[DFT (r2SCAN)] monoclinic Ba2SmMgN3 (No. 11): density = 5.31 g/cm³, energy above competing phases = 58 meV/atom, states at Fermi level = 0.03 per eV per atom